Calculated properties

formula & symmetry & case & theory & remark & result \\
\hline
single Mo vacancy on MoSi₂(103) (C11b structure, Mo/Si termination) & - & without surface reconstruction & r2SCAN & not checked against measurements; may include the magnetism of the slab's underside; uses lower magnetic states in which it wasn't relaxed; this ideal face wouldn't be stable in equilibrium & ν0 along [010] from the Vineyard formula 79 THz; magnitude of the imaginary mode frequency at the saddle point for the hop along [010] 3.4 THz \\
a-In-Zn-O (cation ratio In:Zn = 1:3) & - & O atom (bonded to 1 In and 3 Zn at 1.98 to 2.28 Å), melt-quench model no. 6, without defects & LAK on r2SCAN geometries & such values missed their lab check; a learned potential made the glass & electric quadrupole coupling constant C_Q of the O-17 nucleus 2.14 MHz \\
amorphous In-Ga oxide (In:Ga = 1:5) & - & O atom (neighbours Ga at 1.85 Å (which has 4 O), Ga at 1.91 Å (5 O), Ga at 1.97 Å (4 O)), defect-free, quenched sample 2, 1 eV broadening, energy scale calibrated to ZnO's measured peak & r2SCAN with a full core hole & such values missed their lab check; a learned potential made the glass & rising-edge energy at 0.25 Mb in the O K-edge absorption spectrum 532.71 eV; center of gravity of the O K-edge absorption from 528 to 548 eV 538.62 eV; E_peak of the O K-edge absorption (single peak) 534.8 eV \\
wurtzite AlN & - & V_{Al}–Y_{Al} complex, charge -2, spin 1/2, about Cs symmetry, nucleus: Y with 4 N at 2.17 to 2.26 Å, part of the defect, 4.51 Å from the atom with the most spin & r2SCAN on HSE06 geometries & the isotropic part lacks core polarization & A_iso(⁸⁹Y) 0.42 MHz; axial component b of the ⁸⁹Y hyperfine tensor (where A∥ = a + 2b) -0.58 MHz \\
single Zr_N substitution 0.8 Å below the N-terminated (10-11) surface of ε-TaN & - & Zr displaced from the lattice site after relaxation & r2SCAN+rVV10 on rescaled rev-vdW-DF2 geometries & the same calculation in rev-vdW-DF2 missed its lab check on pure metals & energy to substitute Zr for N, with Zr from Zr(s) and N released as gaseous NH₃ minus 3/2 H₂ 2.00 eV \\
α-Al₂O₃ & - & Y_{Al}–Mg_{Al} complex, global-minimum configuration found for each charge state & HSE06 & not checked against measurements & defect relaxation volume for q = 0 17.0 Å3 \\
diamond cubic Si & - & S_{Si}–Pt_{Si} complex, q = -2, point group C1 & PBEsol at r2SCAN's lattice & - & average S–Si bond length (2 bonds of the defect S, 64-site supercell, single k-point) 2.130 Å \\
bixbyite In₂O₃ & Ia-3, No. 206 & Mg_{In}–Hf_{In} complex, charge +1, spin 1/2, on the In site with 6 O at a mean 2.18 Å and the In site with 6 O at a mean 2.19 Å, about C1 symmetry, nucleus: O with 4 In at 2.13 to 2.32 Å, 2.66 Å from the atom with the most spin & HSE06 & - & ¹⁷O principal hyperfine coupling constant (smallest in magnitude) 3.37 MHz; intermediate-magnitude principal value of the ¹⁷O hyperfine tensor 3.79 MHz; ¹⁷O A-tensor eigenvalue of largest magnitude -57.2 MHz; core-polarisation term of the isotropic ¹⁷O HFCC 17.6 MHz \\